Calculated properties

formula & symmetry & system & theory & remark & result \\
\hline
Ge(100)-(2×1), with one H on each dimer atom & - & surface Ge atom (bonded to 3 Ge, and to Al of the adsorbate; 0.1 Å above the adsorbate-free surface's top heavy atom) beside the adsorbed product of the step Ge-H* + AlMe3 → Ge-AlMe2* + CH4, coverage 0.78 per nm² & r2SCAN on r2SCAN+rVV10 geometries & the product may have lower forms & Ge Bader charge (ground state) -0.56 e; net Bader charge of the core-ionized germanium atom, core-hole charge included -0.78 e \\
zinc-blende SiGe & F-43m & P on Ge's site next to Sb on Si's site, an ordered alloy, charge 0, atom: Ge with 3 Si at 2.37 to 2.39 Å and 1 Sb at 2.62 Å, 2.6 Å from the defect & r²SCAN & - & net Bader charge on Ge in the ground state -0.33 e; change in Ge Bader charge relative to the perfect crystal 0.02 e \\
bare GaN(10-10) & - & Ge atom (in GeH3; bonded to 3 H, and to N of the surface) of reacted GeH4 (split into GeH3 (on N) and H (on Ga)), coverage 1.01 per nm² & r2SCAN on r2SCAN+rVV10 geometries & other products may be lower & Ge Bader charge (ground state) 1.48 e; net Bader charge of the core-ionized germanium atom, core-hole charge included 1.50 e; ΔN$_{Bader}$ of the adsorbate (core-hole state minus ground state, overestimates charge transfer) 0.42 \\
IrO2 & P42/mnm & Ge migration by the vacancy mechanism, on Ir's site, paired with a vacancy of Ir & r²SCAN & - & Bader charge of Ge in the lowest-energy configuration 2.52 e; Ge magnetic moment in the lowest-energy configuration 0 μ_B; defect-induced volume change upon relaxation, lowest-energy state -7.1 Å³; shortest Ge-O distance in the lowest-energy state 1.90 angstrom \\
bare (111)-oriented iridium surface & - & Ge atom (bonded to 4 Cl, and to Ir of the surface) of intact adsorbed GeCl4, adsorbate coverage of 0.98 per nm² & r2SCAN on r2SCAN+rVV10 geometries & partly dissociated, with a bond stretched by over 18%; at best metastable, as a reacted form is lower & Ge Bader charge (ground state) 1.30 e; net Bader charge of the core-ionized germanium atom, core-hole charge included 1.22 e; ΔN$_{Bader}$ of the adsorbate (core-hole state minus ground state, overestimates charge transfer) 0.89 \\
beta-Si$_3$N$_4$ & - & defect pair of Ge on the Si site and Ge on the Si site (Ge$_{Si}$–Ge$_{Si}$), charge -2, atom: Ge with 4 N at 1.78 to 1.88 Å, part of the defect & r²SCAN & - & net Bader charge on Ge in the ground state 2.19 e \\
N2 Ta1 Ti1 & I4$_1$/amd & migration of the Ge interstitial, alloy with an ordered atomic arrangement & r²SCAN & - & Bader charge of Ge in the lowest-energy configuration -0.59 e; Ge magnetic moment in the lowest-energy configuration 0 μ_B; defect-induced volume change upon relaxation, lowest-energy state 26.4 Å³; shortest Ge-N distance in the lowest-energy state 1.82 angstrom \\
N1 V1 & P-6m2 & vacancy-assisted Ge migration, on the V sublattice, in a pair with one V vacancy & r²SCAN & a structure wasn't relaxed in its final electronic state & Bader charge of Ge in the lowest-energy configuration 1.55 e; Ge magnetic moment in the lowest-energy configuration 0.02 μ_B; defect-induced volume change upon relaxation, lowest-energy state 2.8 Å³; shortest Ge-N distance in the lowest-energy state 1.86 angstrom \\
A-type La$_2$O$_3$ & - & defect pair of Ge on the La site and Ge on the La site (Ge$_{La}$–Ge$_{La}$), charge 0, atom: Ge with 4 O at 1.76 to 1.82 Å, part of the defect & r²SCAN & - & net Bader charge on Ge in the ground state 2.36 e \\
interstitially incorporated Ge in amorphous Zr$_{41}$Si$_{11}$N$_{48}$ & - & starting positions at the largest voids, after relaxation, mean over sites & r²SCAN & a learned potential made the glass & Bader charge of Ge at the saddle point of the lowest-barrier hop -0.86 e; Bader volume of Ge at the saddle point of the lowest-barrier hop 25.4 Å³; local moment on the Ge atom at the top of the lowest migration barrier 0 μ_B; nearest-neighbor distance of Ge at the saddle point of the lowest-barrier hop 2.39 angstrom \\
Rh1 Si1 & Pnma & Ge on the Si site (Ge$_{Si}$) & r²SCAN & - & QTAIM atomic charge q(Ge) 0.39 e; μ(Ge) 0 μ_B; defect relaxation volume 2.6 Å³; closest Ge-Rh contact 2.46 angstrom; closest Ge-Si contact 2.68 angstrom \\
N3 Ta4 & I4/mmm & Ge on the Ta site (Ge$_{Ta}$), ordered-vacancy NaCl-type structure, most stable of the symmetry-inequivalent sites & r²SCAN & - & QTAIM atomic charge q(Ge) -0.68 e; μ(Ge) 0 μ_B; defect relaxation volume 6.2 Å³; closest Ge-Ta contact 2.44 angstrom; closest Ge-N contact 2.77 angstrom \\